{"compound": "Ni3Ca on top of ZrO2", "method": "r2SCAN with HSE06 band edges", "remark": "a learned potential made the glass; doubtful", "p-type Schottky barrier height [eV]": 4.27}
{"compound": "I4/mmm In(101) on P63/mmc Zr(10-11), fit 2", "method": "r2SCAN+rVV10", "work of separation (WoS) [J/m^2]": 2.82, "shortest nearest-neighbour distance across the interface [Å]": 3.11, "Φ(In) − Φ(Zr) [eV]": 0.0970}
{"compound": "bilayer with YOBr on top of MgAl2S4", "method": "HSE06 with r2SCAN's spin-orbit shift", "calculated bandgap of MgAl2S4 [eV]": 3.02, "calculated bandgap of YOBr [eV]": 5.89}
{"compound": "MgTi2O5(110) (Cmcm)/BaTe(100) (Fm-3m) interface", "method": "r2SCAN+rVV10 with HSE06 band edges", "barrier height for holes going from MgTi2O5 to BaTe [eV]": -2.95, "barrier height for electrons going from BaTe to MgTi2O5 [eV]": -0.544}
{"compound": "PtSi(011) (Pnma)/Y2O3(110) (Ia-3) junction", "method": "r2SCAN+rVV10", "shortest nearest-neighbour distance across the interface [Å]": 1.68, "interface dipole potential step ΔV [eV]": 3.00}
{"compound": "Pnma PtSi(100) on Fm-3m TiN(100)", "method": "r2SCAN+rVV10", "work of separation (WoS) [J/m^2]": 2.12, "shortest nearest-neighbour distance across the interface [Å]": 1.77, "Φ(PtSi) − Φ(TiN) [eV]": 2.25}
{"compound": "P63/mmc Mg(0001) on R-3m NaScO2(0001)", "method": "r2SCAN+rVV10", "shortest nearest-neighbour distance across the interface [Å]": 3.53, "interface dipole potential step ΔV [eV]": 1.83}
{"compound": "Pnma Ni2Si(001) on P4/mbm Nb3Si2(111)", "method": "r2SCAN+rVV10", "work of separation (WoS) [J/m^2]": 4.09, "shortest nearest-neighbour distance across the interface [Å]": 2.17, "Φ(Ni2Si) − Φ(Nb3Si2) [eV]": 0.609}
{"compound": "Cr2O3(10-11) (R-3c)/Fe2O3(10-11) (R-3c) junction, lattice match 3", "method": "r2SCAN+rVV10", "work of separation (WoS) [J/m^2]": 4.27, "shortest nearest-neighbour distance across the interface [Å]": 1.95, "interface dipole potential step ΔV [eV]": -0.394}
{"compound": "ZnTe(110) (F-43m)/Al2O3(0001) (R-3c) junction", "method": "r2SCAN+rVV10", "work of separation (WoS) [J/m^2]": 0.519, "shortest nearest-neighbour distance across the interface [Å]": 1.94, "interface dipole potential step ΔV [eV]": 0.353}
{"compound": "single-layer HfSe2 in contact with TaSe2", "method": "r2SCAN+rVV10", "ideal work of separation (unrelaxed) [J/m^2]": 0.262, "monolayer–substrate separation [Å]": 3.40, "contact work function [eV]": 5.61, "change in E_vac after adding the 2D layer [eV]": -0.0641}
{"compound": "Cu2GeTe3(121) (Imm2)/W5Si3(101) (I4/mcm) junction", "method": "r2SCAN+rVV10", "work of separation (WoS) [J/m^2]": 2.75, "shortest nearest-neighbour distance across the interface [Å]": 2.65, "Φ(Cu2GeTe3) − Φ(W5Si3) [eV]": 0.0262}